DFT-r2SCAN predicts that Hf$_2$BSb in P6$_3$/mmc has a mean atoms-in-molecules (AIM) basin volume for Hf of 14.1 Å³, a mean atoms-in-molecules (AIM) basin volume for B of 16.9 Å³ and a mean atoms-in-molecules (AIM) basin volume for Sb of 28.7 Å³.
DFT-r2SCAN gives Na5Ca2Al(PO4)4 in Cc a mean atoms-in-molecules (AIM) basin volume for Na of 8.7 Å³, a mean atoms-in-molecules (AIM) basin volume for Ca of 12.0 Å³, a mean atoms-in-molecules (AIM) basin volume for Al of 3.5 Å³, a mean atoms-in-molecules (AIM) basin volume for P of 2.8 Å³ and a mean atoms-in-molecules (AIM) basin volume for O of 16.7 Å³.
DFT-r2SCAN gives Al$_6$Cu$_4$Sr in P-6m2 a mean atoms-in-molecules (AIM) basin volume for Sr of 17.9 Å³, a mean atoms-in-molecules (AIM) basin volume for Cu of 22.8 Å³ and a mean atoms-in-molecules (AIM) basin volume for Al of 11.1 Å³.
DFT-r2SCAN predicts that La$_5$Si$_3$ in I4/mcm has a mean atoms-in-molecules (AIM) basin volume for La of 25.9 Å³ and a mean atoms-in-molecules (AIM) basin volume for Si of 32.7 Å³.
DFT-r2SCAN gives Pd$_3$Sr$_2$O$_8$ in R-3m a mean atoms-in-molecules (AIM) basin volume for Sr of 17.7 Å³, a mean atoms-in-molecules (AIM) basin volume for Pd of 11.8 Å³ and a mean atoms-in-molecules (AIM) basin volume for O of 13.9 Å³.
DFT-r2SCAN predicts that AgPt$_6$Sb in Fm-3m has a mean atoms-in-molecules (AIM) basin volume for Pt of 16.7 Å³, a mean atoms-in-molecules (AIM) basin volume for Ag of 13.6 Å³ and a mean atoms-in-molecules (AIM) basin volume for Sb of 14.5 Å³.
DFT-r2SCAN predicts that AgAu2In2 in P4/mbm has a mean atoms-in-molecules (AIM) basin volume for Ag of 20.7 Å³, a mean atoms-in-molecules (AIM) basin volume for Au of 22.8 Å³ and a mean atoms-in-molecules (AIM) basin volume for In of 18.5 Å³.
DFT-r2SCAN predicts that MoTaC in P4/nmm has a mean atoms-in-molecules (AIM) basin volume for Ta of 11.7 Å³, a mean atoms-in-molecules (AIM) basin volume for Mo of 15.8 Å³ and a mean atoms-in-molecules (AIM) basin volume for C of 11.1 Å³.
DFT-r2SCAN predicts that SnAuGd in P6$_3$mc has a mean atoms-in-molecules (AIM) basin volume for Gd of 18.5 Å³, a mean atoms-in-molecules (AIM) basin volume for Au of 27.6 Å³ and a mean atoms-in-molecules (AIM) basin volume for Sn of 25.7 Å³.
r2SCAN+rVV10 predicts that SrCl$_6$F$_2$ in P-1 has a mean atoms-in-molecules (AIM) basin volume for Sr of 18.3 Å³, a mean atoms-in-molecules (AIM) basin volume for Cl of 28.1 Å³ and a mean atoms-in-molecules (AIM) basin volume for F of 15.0 Å³.
r2SCAN+rVV10 predicts that C$_{12}$H$_{12}$MnN$_{10}$O$_2$S$_2$ in P2$_1$/c has a mean atoms-in-molecules (AIM) basin volume for Mn of 10.1 Å³, a mean atoms-in-molecules (AIM) basin volume for C of 9.2 Å³, a mean atoms-in-molecules (AIM) basin volume for O of 18.7 Å³, a mean atoms-in-molecules (AIM) basin volume for N of 15.0 Å³, a mean atoms-in-molecules (AIM) basin volume for H of 4.7 Å³ and a mean atoms-in-molecules (AIM) basin volume for S of 31.1 Å³.
DFT-r2SCAN predicts that AlRhNiMg in F-43m has a mean atoms-in-molecules (AIM) basin volume for Mg of 4.8 Å³, a mean atoms-in-molecules (AIM) basin volume for Ni of 16.8 Å³, a mean atoms-in-molecules (AIM) basin volume for Rh of 24.3 Å³ and a mean atoms-in-molecules (AIM) basin volume for Al of 6.9 Å³.
DFT-r2SCAN gives VTe$_4$O$_{12}$ in P1 a mean atoms-in-molecules (AIM) basin volume for V of 7.1 Å³, a mean atoms-in-molecules (AIM) basin volume for Te of 12.4 Å³ and a mean atoms-in-molecules (AIM) basin volume for O of 14.4 Å³.
DFT-r2SCAN gives InCuNa$_2$F$_8$ in P-1 a mean atoms-in-molecules (AIM) basin volume for Na of 8.0 Å³, a mean atoms-in-molecules (AIM) basin volume for Cu of 9.0 Å³, a mean atoms-in-molecules (AIM) basin volume for In of 11.6 Å³ and a mean atoms-in-molecules (AIM) basin volume for F of 14.5 Å³.
DFT-r2SCAN predicts that ScInO3 in R-3 has a mean atoms-in-molecules (AIM) basin volume for Sc of 8.5 Å³, a mean atoms-in-molecules (AIM) basin volume for In of 11.9 Å³ and a mean atoms-in-molecules (AIM) basin volume for O of 13.5 Å³.
DFT-r2SCAN predicts that RuNiLaSi$_2$ in I-4m2 has a mean atoms-in-molecules (AIM) basin volume for La of 20.4 Å³, a mean atoms-in-molecules (AIM) basin volume for Ni of 13.8 Å³, a mean atoms-in-molecules (AIM) basin volume for Ru of 19.6 Å³ and a mean atoms-in-molecules (AIM) basin volume for Si of 15.7 Å³.
DFT-r2SCAN predicts that In$_3$CuPd$_4$ in P4/mmm has a mean atoms-in-molecules (AIM) basin volume for Pd of 17.8 Å³, a mean atoms-in-molecules (AIM) basin volume for Cu of 12.0 Å³ and a mean atoms-in-molecules (AIM) basin volume for In of 15.8 Å³.
DFT-r2SCAN predicts that Cd2OS in P3m1 has a mean atoms-in-molecules (AIM) basin volume for Cd of 19.2 Å³, a mean atoms-in-molecules (AIM) basin volume for O of 16.6 Å³ and a mean atoms-in-molecules (AIM) basin volume for S of 26.9 Å³.
DFT-r2SCAN gives Au$_2$RhMg$_3$Y$_3$ in P-62m a mean atoms-in-molecules (AIM) basin volume for Y of 17.1 Å³, a mean atoms-in-molecules (AIM) basin volume for Mg of 7.7 Å³, a mean atoms-in-molecules (AIM) basin volume for Rh of 45.0 Å³ and a mean atoms-in-molecules (AIM) basin volume for Au of 39.7 Å³.
DFT-r2SCAN predicts that SnIrLa$_3$ in Pnma has a mean atoms-in-molecules (AIM) basin volume for La of 25.7 Å³, a mean atoms-in-molecules (AIM) basin volume for Ir of 33.9 Å³ and a mean atoms-in-molecules (AIM) basin volume for Sn of 44.0 Å³.
DFT-r2SCAN gives Nb3VMo8 in Immm a mean atoms-in-molecules (AIM) basin volume for Nb of 14.7 Å³, a mean atoms-in-molecules (AIM) basin volume for V of 11.4 Å³ and a mean atoms-in-molecules (AIM) basin volume for Mo of 17.0 Å³.
DFT-r2SCAN predicts that AlZnIr$_2$Co$_2$Hf$_2$ in P-4m2 has a mean atoms-in-molecules (AIM) basin volume for Hf of 12.0 Å³, a mean atoms-in-molecules (AIM) basin volume for Co of 14.0 Å³, a mean atoms-in-molecules (AIM) basin volume for Ir of 23.9 Å³, a mean atoms-in-molecules (AIM) basin volume for Zn of 11.8 Å³ and a mean atoms-in-molecules (AIM) basin volume for Al of 6.3 Å³.
DFT-r2SCAN gives AuCu$_2$AsS$_4$ in I-42m a mean atoms-in-molecules (AIM) basin volume for Cu of 13.4 Å³, a mean atoms-in-molecules (AIM) basin volume for Au of 23.7 Å³, a mean atoms-in-molecules (AIM) basin volume for As of 15.7 Å³ and a mean atoms-in-molecules (AIM) basin volume for S of 22.0 Å³.
DFT-r2SCAN gives Mo2Zn9Ga3 in P-3m1 a mean atoms-in-molecules (AIM) basin volume for Mo of 16.5 Å³, a mean atoms-in-molecules (AIM) basin volume for Zn of 15.3 Å³ and a mean atoms-in-molecules (AIM) basin volume for Ga of 16.8 Å³.
DFT-r2SCAN predicts that NpCuPO in P4/nmm has a mean atoms-in-molecules (AIM) basin volume for Np of 17.2 Å³, a mean atoms-in-molecules (AIM) basin volume for Cu of 11.8 Å³, a mean atoms-in-molecules (AIM) basin volume for P of 19.6 Å³ and a mean atoms-in-molecules (AIM) basin volume for O of 10.7 Å³.
DFT-r2SCAN predicts that BiBO$_3$ (bismuth orthoborate) in Pna2$_1$ has a mean atoms-in-molecules (AIM) basin volume for Bi of 17.9 Å³, a mean atoms-in-molecules (AIM) basin volume for B of 1.6 Å³ and a mean atoms-in-molecules (AIM) basin volume for O of 14.7 Å³.
DFT-r2SCAN gives Au$_2$Sr$_3$P$_4$ in C2/m a mean atoms-in-molecules (AIM) basin volume for Sr of 18.5 Å³, a mean atoms-in-molecules (AIM) basin volume for Au of 26.4 Å³ and a mean atoms-in-molecules (AIM) basin volume for P of 23.8 Å³.
DFT-r2SCAN predicts that Sc$_8$Ge$_3$PTe$_4$ in R-3m has a mean atoms-in-molecules (AIM) basin volume for Sc of 11.8 Å³, a mean atoms-in-molecules (AIM) basin volume for Ge of 31.8 Å³, a mean atoms-in-molecules (AIM) basin volume for P of 30.2 Å³ and a mean atoms-in-molecules (AIM) basin volume for Te of 37.0 Å³.
DFT-r2SCAN predicts that BaLa4Ag5 in P4/mmm has a mean atoms-in-molecules (AIM) basin volume for Ba of 29.8 Å³, a mean atoms-in-molecules (AIM) basin volume for La of 25.0 Å³ and a mean atoms-in-molecules (AIM) basin volume for Ag of 31.8 Å³.
DFT-r2SCAN predicts that Zn$_2$RuY$_2$ in Immm has a mean atoms-in-molecules (AIM) basin volume for Y of 17.2 Å³, a mean atoms-in-molecules (AIM) basin volume for Ru of 28.3 Å³ and a mean atoms-in-molecules (AIM) basin volume for Zn of 19.1 Å³.
r2SCAN+U predicts that Sr2Ca2CuCo3O12 in Pm has a mean atoms-in-molecules (AIM) basin volume for Sr of 14.6 Å³, a mean atoms-in-molecules (AIM) basin volume for Ca of 11.4 Å³, a mean atoms-in-molecules (AIM) basin volume for Cu of 7.3 Å³, a mean atoms-in-molecules (AIM) basin volume for Co of 6.7 Å³ and a mean atoms-in-molecules (AIM) basin volume for O of 11.5 Å³.
DFT-r2SCAN gives Pd$_3$NiLa$_2$Sb$_4$ in P-4m2 a mean atoms-in-molecules (AIM) basin volume for La of 23.4 Å³, a mean atoms-in-molecules (AIM) basin volume for Ni of 16.2 Å³, a mean atoms-in-molecules (AIM) basin volume for Pd of 21.0 Å³ and a mean atoms-in-molecules (AIM) basin volume for Sb of 24.5 Å³.